Computed values

Calculations on tantalum on the aluminum site near the interface of a-Al<sub>2</sub>O<sub>3</sub> on a-InGa<sub>3</sub>Zn<sub>2</sub>O<sub>8</sub> (0.1 Å into the amorphous InGa3Zn2O8 from interface 1, at a site bonded to 5 O) with r²SCAN (remark: one site in one model; shallow levels aren't counted) yield an equilibrium charge state over the entire bandgap of amorphous InGa<sub>3</sub>Zn<sub>2</sub>O<sub>8</sub> of 2 e.

With DD-PBE0 on HSE06 geometries, we obtain for a substitutional Ca impurity at the Sn site in rutile SnO<sub>2</sub> (space group P4<sub>2</sub>/mnm, #136) (charge -1, spin 1/2, about Cs symmetry, nucleus: Sn with 6 O at 2.05 to 2.07 Å, 4.72 Å from the atom with the most spin, mean of 2 alike) (remark: the isotropic part lacks core polarization) an a<sub>iso</sub>(¹¹⁹Sn) of 15.8 MHz and an axial component b of the tin-119 hyperfine tensor (A∥ = A<sub>iso</sub> + 2b) of -0.99 MHz.

Calculations on the reaction O-H* + SiH3Cl → O-SiH3* + HCl (first ligand exchange) on α-cristobalite SiO<sub>2</sub>(101) surface with 4.9 single silanol groups/nm² (1.63 nm² cell) with r2SCAN+rVV10 yield a length of the newly formed Si–O bond in the product of 1.65 Å.

Calculations on Mg on C's site next to O on C's site in C (space group Fd-3m) (charge 0, spin 1, about Cs symmetry, nucleus: C with 3 C at 1.49 to 1.50 Å and 1 Mg at 2.43 Å, with the most spin) with r2SCAN on HSE06 geometries (remark: the ground state is unsure) yield a net unpaired spin inside the atomic Voronoi polyhedron of 0.659 electrons.

With PBE0-D3(BJ)/SMD//B3LYP-D4 with no outer waters and a literature proton hydration energy, we obtain for the aqueous equilibrium [Ru(C2H7NO)2(H2O)2]³⁺ ⇌ [Ru(C2H6NO)(C2H7NO)(H2O)2]²⁺ + H⁺ (ligand, in any protonation state: ethanolamine) (remark: the same calculation in ωB97M-V/SMD missed its lab check; the method's mean absolute error on like measurements is 4.1 log units) a pKa value at 25 °C of -4.6.

With DD-PBE0 on HSE06 geometries, we obtain for N on Si's site next to S on Si's site in diamond cubic Si (space group Fd-3m) (charge 0, spin 1/2, about C3v symmetry, nucleus: Si with 4 Si at 2.35 to 2.38 Å, 3.8 Å from the atom with the most spin, mean of 6 alike) (remark: the cell is far too small for this state; sensitive to the k-mesh; the isotropic part lacks core polarization) a ²⁹Si isotropic hyperfine coupling constant of -14.2 MHz and a silicon-29 dipolar hyperfine coupling constant (A∥ − A<sub>iso</sub>)/2 of -0.62 MHz.

With r2SCAN+rVV10, we obtain for the band of the C-H stretch of CH3 bonded to N (the higher in wavenumber of 2 such; 2 modes per cell) at the reacting site before the step SiMe3* → SiMe2* + Me* (earlier: SiMe3(NMe2) dissociates at its bond to NMe2) on bare (111)-oriented Ir (1.0 nm² cell) (remark: not checked against measurements) an integrated IR absorption intensity per cell, polarised along the surface normal of 24 km/mol.

With r²SCAN, we obtain for the H interstitial near the interfaces of a Hf<sub>0.5</sub>Zr<sub>0.5</sub>O<sub>2</sub>/SiO<sub>2</sub>/Si(001) gate stack (0.7 Å into the amorphous SiO2 from interface 2, the first interface of SiO2 with Hf0.5Zr0.5O2, bonded to 1 O at charge +1, bonded to 1 Hf at charge -1) (remark: one site in one model; shallow levels aren't counted; its depth differs with its charge) a ground-state charge state in the p-type limit (E<sub>F</sub> at the Si VBM) of 1 e and an equilibrium charge state at E<sub>F</sub> = E<sub>C</sub> in Si of -1 e.

With r²SCAN, we obtain for Ni on Al's site in rhombohedral LaAlO3 (space group R-3c) (in its lowest form at each charge) (remark: rough, as the host's stress is far from linear; not checked against measurements) a pressure derivative of the (+1/0) level position above the valence-band maximum of 18 meV/GPa and a linear pressure coefficient of E<sub>CBM</sub> − ε(+1/0) of -24 meV/GPa.

Calculations on the reaction Rh(EtCp)* + O* → Rh(cyclo[C(CHCH3)CHCHCHCH])* + OH* on Rh(100) with RPBE//rev-vdW-DF2 (remark: the barrier may be too low, as DFT didn't follow the whole path) yield an E<sub>TS</sub> − E<sub>IS</sub>, with the reactants adsorbed separately as the initial state of 0.96 eV.

With B3LYP-D4/C-PCM, we obtain for the first transition state in aqueous cleavage of the Ga-N bond of Ga(OH)<sub>2</sub>(H<sub>2</sub>O)-NHGa(OH)<sub>2</sub>(H<sub>2</sub>O) (cluster model of GaN) by HF<sub>2</sub>⁻ with NH<sub>4</sub>⁺ (3 further explicit waters, etchant at 1 mol/L, its parts already together, a path on which the metal first binds the new group; at this point: Ga-F forms) an unsigned wavenumber of the imaginary mode of 66 1/cm.

Calculations on C on N's site next to Mg on B's site in h-BN (space group P63/mmc) (at the measured lattice, charge +1, spin 1/2, about Cs symmetry, nucleus: N with 3 B at 1.44 to 1.45 Å, 2.45 Å from the atom with the most spin, mean of 2 alike, the higher in isotropic coupling's size of 2 such) with PBEsol on HSE06 geometries yield an isotropic part of the nitrogen-14 hyperfine tensor of 4.71 MHz, a ¹⁴N anisotropic hyperfine constant b (A∥ = a + 2b) of 2.11 MHz, an e²Qq/h (¹⁴N) of 0.29 MHz and a net unpaired spin inside the atomic Voronoi polyhedron of 0.037 electrons.

With rev-vdW-DF2, we obtain for the reaction H2O2* → OOH* + H* on Mo(110) precovered with 10.7 O per nm² (1.12 nm² cell) (remark: this method missed its lab check on clean surfaces' barriers; the layer rearranges into a lower form than its reference; a bond is so stretched that an adsorbate may be little more than its pieces; a pose with a barely broken bond is lower; includes a transfer of charge that depends on the cell, and is probably overstated; an adsorbed state may be short-lived; the layer has a lower arrangement that the search missed; only an estimate, as no saddle converged) an activation barrier for the back reaction starting from separately adsorbed products of 2.04 eV.

Calculations on an In atom (bonded to 5 O; 3.95 Å from the defect) at an O vacancy (charge +2; the missing O was bonded to 2 Ga and 1 Zn; nearest metals Ga at 1.8 Å, Zn at 1.9 Å, Ga at 2.7 Å, Ga at 2.7 Å and Ga at 3.4 Å) in amorphous mixed oxide of indium, gallium and zinc in the atomic proportions 2:1:1 with HSE06 on r2SCAN geometries (remark: such values missed their lab check, which had only other elements; a learned potential made the glass) yield a ¹¹⁵In quadrupole coupling C_Q (eQV_zz/h) of -331 MHz.

With HISS, we obtain for O-vacancy defect near the interface of an amorphous La<sub>2</sub>O<sub>3</sub> film on amorphous HfO<sub>2</sub> (1.5 Å into the amorphous La2O3 from interface 2, at a site bonded to 1 Hf + 2 La) (remark: one site in one model; the glass itself may hold the carrier; the same calculation in HSE06 missed its lab check) an ε(+1/0) − E<sub>VBM</sub>, a-La<sub>2</sub>O<sub>3</sub> of 4.47 eV.

With LDA on r2SCAN+rVV10 geometries, we obtain for an isolated slab with 6 metal-atom layers built from bulk ferroelectric Pca21 ZrO<sub>2</sub> in the (100) orientation (polar axis c, 1×2 cell, bare, doped with 1 Y for Zr and 1 interstitial H per 51 Å² cell, dopants in the outermost cation layer) (remark: not checked against measurements; the doped film is only metastable) an E<sub>sol</sub> (bixbyite Y<sub>2</sub>O<sub>3</sub> and H<sub>2</sub>O consumed, monoclinic ZrO<sub>2</sub> released) of -1.548 eV per Y and a ΔE<sub>vac</sub>(doped) − ΔE<sub>vac</sub>(undoped) with ΔE<sub>vac</sub> taken as dopant-side face minus far face of -1.12 eV.

With r2SCAN+rVV10, we obtain for the band of the Al-O stretch of O bonded to Al, Ga and In (mixed with the In-O stretch of O bonded to Al, Ga and In; one mode per cell) at the reacting site before the step O-AlMe(OiPr)* + H2O → O-Al(OH)(OiPr)* + CH4 (earlier: AlMe2(OiPr) monomer binds at O-H and loses Me as CH4) on OH-terminated amorphous InGaZnO<sub>4</sub> (6.9 OH nm⁻²) (1.2 nm² cell) (remark: not checked against measurements; one small patch, and a learned potential made the glass) an integrated IR absorption intensity per cell, polarised along the surface normal of 18 km/mol.

With B3LYP-D4/C-PCM, we obtain for the third transition state in the aqueous cleavage of the Si-N bond of Si(NH2)F2-N(SiH3)2 (a cluster model of silicon nitride) by HF with H3PO4 (3 further explicit waters, etchant at 1 mol/L, its parts already together, associative path; at this point: 2 H transfers) a Si-N bond distance (bond to the leaving group) of 1.866 Å and an unsigned wavenumber of the imaginary mode of 567 1/cm.

With HSE06, we obtain for B on Si's site next to Si on N's site in β-Si3N4 (space group P63/m) (on the N site with 3 Si neighbours at a mean 1.73 Å, net spin 0 μB at charge 0 and 1 μB at charge -1) (remark: the same atoms are lower as another defect; one charge is never the lowest (negative U)) a (−/0) charge transition level above the VBM of 4.26 eV and a (−/0) charge transition level below the CBM of 1.51 eV.

With RPBE on r2SCAN geometries, we obtain for a substitutional Ge impurity at the Ti site in RuTi (space group Pm-3m, #221) (remark: not checked against measurements) a heat of solution of germanium (references: bulk Ge and bulk Ti) of 0.47 eV.

Calculations on one impact of a neutral 50 eV Ar atom on initially bare monoclinic HfO2(-111), after adding 10.7 HF per nm² (incident along the normal, on a line that passes 1.26 Å from H 0.3 Å below the top and 1.79 Å from F 0.2 Å below the top, slab at 0 K) with RPBE on r2SCAN geometries (remark: not checked against measurements; a longer run might end differently; one trajectory, not a mean) yield a reaction energy for initial slab + free projectile → relaxed slab + outgoing species at rest of 0.48 eV.

With r²SCAN, we obtain for a Ga atom (bonded to 4 O; 3.22 Å from the defect) at an O vacancy holding one H (charge +1; as H on metal; the missing O was bonded to 1 In and 2 Ga; nearest metals Ga at 1.7 Å, In at 2.1 Å, Ga at 2.3 Å, Ga at 3.2 Å and Ga at 3.4 Å) in amorphous ternary oxide containing indium and gallium in a mole ratio of 1 to 5 (remark: not checked against measurements; a learned potential made the glass; without the cell's charged background, about 0.2 eV higher per unit of positive charge; with the core hole its sign may differ) an initial-state ΔBE(Ga 1s) vs. the Ga mean in the defect-free film of 0.19 eV and an initial-state chemical shift of the Ga 1s XPS binding energy from the same atom's defect-free value of 0.05 eV.

Calculations on Ag on Ti's site in tetragonal SrTiO3 (space group I4/mcm) (net spin 1 μB at charge 0 and 2 μB at charge -1) with DD-r2SCAN (remark: one charge is never the lowest (negative U); depends on the cell's size; may include a distortion of the host itself; such barriers missed their lab check, and real ones can be far lower) yield a height of the crossing point above the initial-state minimum in the configuration coordinate diagram, electron capture at q = 0 of 0.46 eV, a Marcus barrier for electron capture in charge state 0 of 0.62 eV and an E<sub>b</sub> (Marcus), hole capture, q = -1 of 0.00 eV.

With GGA-PBEsol, we obtain for the band of the Al-O stretch of OH bonded to Al (mixed with the antisymmetric Al-O stretch of OH bonded to three Al; the 3rd highest in wavenumber of 3 such; one mode per cell) on OH-terminated amorphous Al<sub>2</sub>O<sub>3</sub> (7.2 OH nm⁻²) (1.1 nm² cell) (remark: one small patch, and a learned potential made the glass) a bond length averaged over the stretching bonds of 1.814 Å.